Calculated properties

Compound  Symmetry  System  Method  Remark  Result
hafnium niobium nitride (Hf₄NbN₄)  I4/m, no. 87  point defect V(Hf)×, simulation box of 36 atoms  DFT (r2SCAN)  -  DOS within ~0.4 eV of EF 0.353 states/eV per atom
S₃TeW₂  Cm, no. 8  -  DFT (LDA)  -  directionally averaged hole effective mass (harmonic mean) 0.867 m0
intermetallic Ti₂VMo₂  R-3m, no. 166  (0001)-oriented surface, film thickness 18.0 Å  HSEsol  -  DOS within ~0.2 eV of EF 0.831 states/eV per atom
intermetallic Mg₅LaY₂  I4/mmm, no. 139  -  DFT-PBEsol  -  E_f -0.10 eV atom⁻¹
V4W3Mn  P4/mmm  (110) surface, 6.4 Å film  DFT-PBEsol  -  electron work function 4.90 eV
rhombohedral lanthanum gallate  -  point defect Ag(Ga), substitution level 1/8  r2SCAN+rVV10  -  total magnetic moment per cell 2 Bohr magnetons; maximum atom-resolved spin moment 0.792 Bohr magnetons
intermetallic Ir₄Rh₃  I4/mmm, no. 139  (101)-oriented surface, film thickness 8.0 Å  DFT (LDA)  -  computed Eg 0.00 eV
intermetallic HfNbPd  -  (100) film, roughly 8 angstroms thick, using the ordered phase's crystallographic axes, outermost palladium atoms replaced by platinum  DFT (r2SCAN)  -  electron work function 3.71 eV
intermetallic CaYIn₆  P4/mmm, no. 123  -  hybrid DFT (HSE06)  -  DOS within ~0.4 eV of EF 0.403 states/eV per atom
intermetallic Ir₄Zn₅  I4/mmm, no. 139  (110)-oriented surface, film thickness 16.9 Å  HSEsol  -  DOS within ~0.2 eV of EF 0.488 states/eV per atom
silver aluminium selenide (AgAlSe₂)  R-3m, no. 166  (10-10)-oriented surface, film thickness 6.4 Å  PET-MAD-S 1.6 (machine-learned potential)  -  surface energy per unit area 0.21 J/m2
Sc2V3O8  C2/m  F substituting for O (next to 1 Sc and 2 V), 1 in 16  hybrid DFT (HSE06)  -  total magnetic moment per cell 11 Bohr magnetons; maximum atom-resolved spin moment 1.619 Bohr magnetons
strontium tin oxide (Sr₄Sn₄O₁₁)  Pm, no. 6  -  DFT-PBEsol  -  bulk elastic modulus 122 GPa
MgSnPAs  Cc  -  optPBE-vdW  doubtful: it includes the strain energy of another functional's geometry  E_f -0.35 eV atom⁻¹
Rb2OsF6  P-3m1  neutral F vacancy, 27-atom cell  DFT-PBEsol  -  DOS within ~0.4 eV of EF 0.428 states/eV per atom; spin polarisation near the Fermi level -98.69 %; total magnetic moment per cell 7 Bohr magnetons; maximum atom-resolved spin moment 1.656 Bohr magnetons
intermetallic WMoAl₂  P4mm, no. 99  (110)-oriented surface, film thickness 11.4 Å  DFT (r2SCAN)  -  mean NN distance 2.633 Å; film thickness (nucleus to nucleus) 9.332 Å; minimum atomic pair distance r_min 2.528 Å
CMg₂OSc₆  Fm-3m, no. 225  point defect V(O)×, 40-atom supercell, referenced to the pure elements  MACE-MPA-0 (machine-learned potential)  -  defect formation energy 6.60 eV
yttrium palladium boride (Y₂Pd₆B)  R-3m, no. 166  (0001)-oriented surface, film thickness 9.3 Å  hybrid DFT (HSE06)  -  computed Eg 0.00 eV
monoclinic lanthanum niobate  -  point defect Zn(Nb), substitution level 1/4  DFT (r2SCAN)  -  total magnetic moment per cell 3 Bohr magnetons; maximum atom-resolved spin moment 0.838 Bohr magnetons
rhombohedral germanium telluride  -  point defect Co(Ge), substitution level 1/16  DFT (r2SCAN)  -  a 4.155 Å; cell parameter along the c axis 11.00 Å; avg. dopant–NN distance (6 neighbors) 2.954 Å; per-atom volume change ΔV/V0 -2.399 %
Ba2CdTeO6  Fm-3m  (110) surface, 8.8 Å film  DFT-PBEsol  -  surface energy per unit area 0.99 J/m2
intermetallic Zr₂Ti₂CuAg  P4mm, no. 99  -  hybrid DFT (HSE06)  -  DOS within ~0.4 eV of EF 0.556 states/eV per atom; G_VRH 46.91 GPa; Hill-averaged Young's modulus 123.9 GPa; formation energy referenced to the P4/nmm phases of ZrTiAg and ZrTiCu 6.396 meV per atom; polycrystalline Poisson's ratio ν (Hill average) 0.320; polycrystalline longitudinal elastic wave velocity vl 5.112 km/s
scandium hafnium nitride (ScHfN₂)  R-3m, no. 166  (11-20)-oriented surface, film thickness 4.8 Å  hybrid DFT (HSE06)  -  electron work function 2.78 eV
intermetallic La₂Pd₄Zn₃In  P-4m2, no. 115  -  OFR2  -  DOS within ~0.4 eV of EF 0.617 states/eV per atom
In2AlP3  Cmc21  -  hybrid DFT (HSE06)  -  a 4.061 Å; cell parameter along the b axis 21.16 Å; cell parameter along the c axis 6.652 Å; D_calc 4.061 g/cm³; mean NN distance 2.455 Å; minimum atomic pair distance r_min 2.358 Å
D024 Pt₃Ti  -  (0001)-oriented surface, film thickness 11.2 Å  PET-OMat-S (machine-learned potential)  -  surface energy per unit area 1.71 J/m2
Al₅As₈BGa₂  Fmm2, no. 42  point defect V(Ga)×, simulation box of 32 atoms  DFT-PBEsol  -  computed maximum gap around the Fermi energy 0.813 eV; computed energy separation between the highest filled and lowest empty states 0.000 eV
K2YScTe4  P2/m  -  hybrid DFT (HSE06)  -  computed maximum gap around the Fermi energy 1.795 eV; computed energy separation between the highest filled and lowest empty states 1.795 eV
MgRhCo2C  Pmmm  Al substituting for Mg, 1 in 6  HISS  doubtful: the cells may be in different spin or electronic states, so their differences needn't come from the stated change  DOS within ~0.4 eV of EF 0.243 states/eV per atom; spin polarisation near the Fermi level 6.15 %; total magnetic moment per cell 18.85 Bohr magnetons; maximum atom-resolved spin moment 1.800 Bohr magnetons
ZnMoO4  P2/c  (001) surface, 9.7 Å film  r2SCAN+rVV10  -  surface energy per unit area 1.10 J/m2
As₆BiK₃Se₁₂  P-3, no. 147  point defect Hᵢ×, simulation box of 44 atoms  AM05  -  total magnetic moment per cell 1 Bohr magnetons; maximum atom-resolved spin moment 0.167 Bohr magnetons
silver sulfide (Ag₂S₃)  Fdd2, no. 43  -  hybrid DFT (HSE06)  -  computed Eg 1.96 eV